First-principles data

With r²SCAN+rVV10, we obtain for the (101̄0) facet of Sc₂As (P6̄2m) (6.3-Å-thick slab) a N(E) within ~0.2 eV of EF of 1.054 states/eV per atom. Calculations on the (001) facet of ScAgTe₂ (P4̄2₁m) (9.1-Å-thick slab) with DFT-LDA yield an ionization energy of 5.52 eV. With r²SCAN+rVV10, we obtain for the (001) facet of ZrTiPd (P4/nmm) (10.5-Å-thick slab) a N(E) within ~0.2 eV of EF of 1.836 states/eV per atom. With optB88-vdW, we obtain for the (110) facet of HfNbMn₂ (Fm3̄m) (4.3-Å-thick slab) a N(E) within ~0.2 eV of EF of 1.236 states/eV per atom, a spin polarization around the Fermi energy of -28.78 % and a largest local magnetic moment (spin contribution) of 1.822 Bohr magnetons. With r2SCAN meta-GGA, we obtain for Sc₂Pt₄AlSi (Amm2) a unit cell dimension a of 7.112 Å, a lattice parameter b of 3.557 Å, a lattice constant c of 10.19 Å, a theoretical density of 11.92 g/cc, a nearest-neighbor distance averaged over all atoms of 2.574 Å and a shortest nearest-neighbor distance of 2.474 Å. Calculations on Mg₂ScSbO₆ (R3) with DD-RSH-CAM yield a calculated largest Eg near the Fermi energy of 7.381 eV and a calculated occupied-unoccupied gap of 7.381 eV. With PET-OMat-S+D3(BJ) (machine-learned potential), we obtain for the neutral Ag interstitial in BaSi₂ (P4₃32) (48-site supercell, μ_Ba at the Ba-rich limit) a formation energy E_f of 1.98 eV. With MACE-MPA-0 (machine-learned potential), we obtain for ScZrRuCo (P4mm) a softest optical mode frequency at q = 0 (negative if unstable) of 110.4 cm^-1. With HSE06 hybrid DFT, we obtain for neutral Hf on the Ru site (next to 6 Hf, 6 Ru and 2 Ta) in Hf₅TaRu₆ (Immm) (periodic cell with 24 atoms) a N(E) within ~0.4 eV of EF of 0.349 states/eV per atom. With DFT (PBEsol), we obtain for a neutral Ga monovacancy (site 4 of 5) in Ga₅N₂P₃ (Cm) (periodic cell with 30 atoms) (remark: doubtful: the moment doesn't fit the electron count, so bands are partly filled on this k-mesh) a net spin magnetisation per cell of 1.751 Bohr magnetons and a largest local magnetic moment (spin contribution) of 0.290 Bohr magnetons. With DFT (PBEsol), we obtain for ordered BaMg₀.₇₅Cd₀.₂₅ (Im3̄m) an average volume per atom of 38.2 Å3/atom. Calculations on Sc4ZrTaCo6 (I4/mmm) with r2SCAN meta-GGA yield a magnetic moment of 0.29 μB/atom. Calculations on a (001) surface slab of HfZr₂Rh₃ (thickness t ≈ 15 Å (ordered-cell indices)) with r2SCAN meta-GGA yield a N(E) within ~0.2 eV of EF of 0.451 states/eV per atom. Calculations on the (001) facet of CdZrF₆ (Fm3̄m) (12.7-Å-thick slab) with WC yield an ionization energy of 9.47 eV. With HSE06 hybrid DFT, we obtain for the (100) facet of Pd₄Cu₃Sn₂ (C2/m) (8.0-Å-thick slab) a calculated E_gap of 0.00 eV. With r²SCAN+rVV10, we obtain for a neutral Sb monovacancy (3-fold site) in Sr₂Mg₂Sb₃ (P1̄) (periodic cell with 28 atoms) a calculated largest Eg near the Fermi energy of 0.302 eV and a calculated occupied-unoccupied gap of 0.302 eV.